Simulation summary

[DFT (r2SCAN)] F6 Li1 Ni1 Sr1 [No. 163]: calculated lowest unoccupied minus highest occupied band energy on the Brillouin-zone sampling grid (can exceed the band gap, 0 if smaller than 0.1 eV) = 0.99 eV
[DFT (LDA)] Hf1 Si4 Ti1 V2 [No. 25], at 10 GPa: V/N = 13 Å^3/atom